DFT-r2SCAN gives Li interstitial migration in Mo3Si [Pm-3n] a QTAIM (Bader) net atomic charge of Li at the saddle point of 0.75 e, a Li magnetic moment at the saddle point of 0 μ_B, a defect relaxation volume in the saddle-point configuration of 12.3 Å3, a minimum Li-Si distance at the transition state of 1.99 Å and a minimum Li-Mo distance at the transition state of 1.99 Å. DFT-r2SCAN predicts that an excess Li atom in non-crystalline NbN (relaxation started from the biggest holes in the network, averaged over sites) (remark: a learned potential made the glass) has a Q_B(Li) at the TS of the lowest-E_a hop of 0.84 e, an atomic volume of Li from Bader analysis, saddle point of the easiest hop of 2.7 Å3, a local magnetic moment of Li at the transition state of the lowest-barrier jump of 0 μ_B and a closest-atom distance from Li at the transition state of the lowest-barrier diffusion hop of 1.83 Å. DFT-r2SCAN predicts that vacancy-mediated Li diffusion in Ni2Al3 [P-3m1] (on the Al sublattice, in a pair with one Al vacancy) (remark: in the lowest pair an atom of Ni has filled the Al vacancy and left its own site empty) has a Q_Bader(Li), lowest-energy state of 0.85 e, a magnetic moment of Li in the lowest-energy state of 0 μ_B, a relaxation volume in the lowest-energy state of -4.5 Å3, a minimum Li-Ni distance in the ground state of 2.52 Å and a minimum Li-Al distance in the ground state of 2.86 Å. DFT-r2SCAN predicts that an excess Li atom in non-crystalline Ti42Si8N50 (relaxation started from the biggest holes in the network, averaged over sites) (remark: a learned potential made the glass) has a Bader charge of Li at its equilibrium site of 0.88 e, a Bader atomic volume of Li in the relaxed resting position of 3.2 Å3, a m_Li at the local minimum of 0 μ_B and a d_min(Li–X) at rest, X = any neighbouring atom of 2.00 Å.